Calculated properties

| compound | symmetry | system | method | remark | result |
|---|---|---|---|---|---|
| tetragonal Mo1 Nb7 Ti4 | #139 | - | LDA | - | DOS near EF (about ±0.4 eV) 1.530 states/eV per atom |
| Sc5FePo6 | P-31m | - | rev-vdW-DF2 | not the ground state | DOS near EF (about ±0.4 eV) 0.876 states/eV per atom; degree of spin polarisation around EF -21.90 %; maximum local spin moment 2.637 μB |
| Sc4Au6CuPd | I4mm | - | vdW-DF3-opt2 | - | DOS near EF (about ±0.4 eV) 0.392 states/eV per atom |
| tetragonal Al1 Co2 Ge5 Ni4 | #139 | - | r²SCAN | - | DOS near EF (about ±0.4 eV) 0.402 states/eV per atom; degree of spin polarisation around EF -8.65 %; maximum local spin moment 0.982 μB |
| tetragonal Ni3 Sn1 | #139 | - | AM05 | - | DOS near EF (about ±0.4 eV) 0.905 states/eV per atom |
| rhombohedral Fe1 In1 Ru2 | #166 | - | HSE06 | - | DOS near EF (about ±0.4 eV) 0.568 states/eV per atom; maximum local spin moment 3.625 μB |
| MgInGa4S8 | F-43m | -2% uniaxial strain along [111] | PBEsol | - | DOS near EF (about ±0.4 eV) 0.179 states/eV per atom; strain energy 2.150 meV per atom; uniaxial normal stress (compression negative) -1.733 GPa |
| TiS2 | Cm | - | LDA | - | DOS near EF (about ±0.4 eV) 0.649 states/eV per atom |
| BaCa3Al8 | P3m1 | - | HSE06 | - | DOS near EF (about ±0.4 eV) 0.389 states/eV per atom |
| Dy4Ni4BiSb3 | P-43m | - | PBEsol | doubtful | DOS near EF (about ±0.4 eV) 2.029 states/eV per atom |
| hexagonal Ag6 Al1 Eu2 Ga3 | #187 | - | PBEsol | - | DOS near EF (about ±0.4 eV) 1.443 states/eV per atom; degree of spin polarisation around EF 69.48 %; maximum local spin moment 6.843 μB |
| cubic Co3 In1 N1 | #221 | - | PBEsol | - | DOS near EF (about ±0.4 eV) 0.784 states/eV per atom; degree of spin polarisation around EF -36.50 %; maximum local spin moment 0.855 μB |